First-principles data

- antiperovskite Co3InN, in the Co3PdN lattice: M06-SX net spin moment 0.60 Bohr magnetons per atom
- B2 cobalt monosilicide, +4.5% shear deformation between [001] and [110]: HSE06 theoretical band gap 0.00 eV